Calculated properties

Q: What does r2SCAN give for germanium on the phosphorus sublattice at the In-core 90° Shockley partial dislocation in InP [F-43m, cubic] (Burgers vector 1/6⟨112⟩, line along ⟨110⟩, glide plane (111), core structure: glide set, with the double-period reconstruction, one defect per 16.7 Å of line) (remark: not checked against measurements; includes the potential of a charged line, which depends on the cell)?
A: The transition level above the bulk valence band (+1/-1, at the core) is 0.86 eV.

Task: estimate the r2SCAN result for C on As's site at the Al core of the 90° Shockley partial in AlAs [F-43m] (Burgers vector 1/6⟨112⟩, line along ⟨110⟩, glide plane (111), core structure: glide set, with the double-period reconstruction, one defect per 16.1 Å of line) (remark: not checked against measurements; includes the potential of a charged line, which depends on the cell).
Answer: transition level above the bulk valence band (+1/0, at the core) 1.11 eV and transition level above the bulk valence band (0/-1, at the core) 1.25 eV

Q: What does r2SCAN give for Be on Ga's site at the As core of the perfect 60° dislocation in GaAs [F-43m, cubic] (Burgers vector 1/2⟨110⟩, line along ⟨110⟩, glide plane (111), core structure: glide set, with a 5/7 ring and a single period, one defect per 16.0 Å of line) (remark: not checked against measurements; includes the potential of a charged line, which depends on the cell)?
A: The transition level above the bulk valence band (+1/-1, at the core) is 0.37 eV.

Task: estimate the r2SCAN result for Zn on Al's site at the Al core of the 30° Shockley partial in AlSb [F-43m] (Burgers vector 1/6⟨112⟩, line along ⟨110⟩, glide plane (111), core structure: glide set, with its core atoms paired along the line, one defect per 17.5 Å of line) (remark: not checked against measurements; includes the potential of a charged line, which depends on the cell).
Answer: transition level above the bulk valence band (+1/-1, at the core) 0.62 eV

Q: What does r2SCAN give for Ca interstitial at the 30° Shockley partial dislocation in Si [Fd-3m, cubic] (Burgers vector 1/6⟨112⟩, line along ⟨110⟩, glide plane (111), core structure: glide set, with its core atoms paired along the line, one defect per 15.4 Å of line) (remark: not checked against measurements)?
A: The transition level above the bulk valence band (+2/+1, in the bulk) is 0.57 eV.

Task: estimate the r2SCAN result for V substituting for B at an undissociated screw dislocation in BN [F-43m, cubic] (1/2⟨110⟩ Burgers vector, ⟨110⟩ line direction, most stable core configuration found, defect spacing 10.2 Å along the line) (remark: not checked against measurements).
Answer: transition level above the bulk valence band (+1/0, at the core) 1.83 eV, transition level above the bulk valence band (0/-1, at the core) 3.28 eV, transition level above the bulk valence band (-1/-2, at the core) 3.58 eV, transition level above the bulk valence band (+2/+1, in the bulk) 0.09 eV, transition level above the bulk valence band (+1/0, in the bulk) 1.58 eV and transition level above the bulk valence band (0/-1, in the bulk) 4.90 eV

Task: estimate the r2SCAN result for N on Si's site at the perfect screw dislocation in SiC [F-43m] (Burgers vector 1/2⟨110⟩, line along ⟨110⟩, core structure: glide set, reconstructed with a double period, one defect per 12.3 Å of line) (remark: not checked against measurements).
Answer: transition level above the bulk valence band (+2/+1, at the core) 0.49 eV, transition level above the bulk valence band (+1/0, at the core) 1.21 eV, transition level above the bulk valence band (0/-1, at the core) 1.42 eV and transition level above the bulk valence band (+1/0, in the bulk) 1.35 eV

Q: What does r2SCAN give for Si_C at the 90° Shockley partial in C [Fd-3m, cubic] (Burgers vector 1/6⟨112⟩, line along ⟨110⟩, glide plane (111), core structure: glide set, with the double-period reconstruction, one defect per 10.1 Å of line) (remark: not checked against measurements)?
A: The transition level above the bulk valence band (0/-1, at the core) is 3.19 eV.